crystal	case	method	remark	+3/+2 trap level above the valence band edge of amorphous In3GaZn2O8 [eV]
O-site C with added H close to the a-HfO2/a-In3GaZn2O8 interface	0.5 Å from interface 1 on the amorphous In3GaZn2O8 side	r2SCAN	one site in one model; one charge is only metastable; the passivant doesn't stay bonded at the defect; includes a wider rearrangement of the stack; the same calculation in HSE06 missed its lab check	2.33